compound & system & method & remark & result \\
\hline
reaction MoH2Cp2* → MoHCp2* + H* on Si-terminated tetragonal MoSi2(112) precovered with 4.8 I per nm² & periodic surface cell of 1.65 square nanometres & RPBE//rev-vdW-DF2 & the surface itself rearranges; the layer rearranges into a higher form than its reference, and a lower one may exist; the reactant is unbound in this method, so this means little & activation energy (E$_a$) relative to the adsorbed reactant state 0.79 eV \\
the reaction SiH3Cl* → SiH2Cl* + H* on Si-terminated MnP-type RhSi(011) (axes b < a < c) precovered with 4.4 PF3 per nm² & 1.58 nm² cell & harmonic transition-state theory on r²SCAN+rVV10//rev-vdW-DF2 & the same calculation in rev-vdW-DF2 missed its lab check on clean surfaces' barriers & log10 of the reverse rate constant in s⁻¹ at 300 °C, per site at unit coverages 6.7 \\